Computed values

In4As3Sb in I-42m, P on the As site (site 2 of 2), substituted fraction x = 1/12
functional: MACE-MPA-0 (machine-learned potential)
substitution energy: 0.07 eV

Ga3Al5P5Sb3 in Pmm2, B substituting for Al (site 2 of 5), 1 in 10
functional: PET-MAD-S 1.6 (machine-learned potential)
substitution energy: 1.86 eV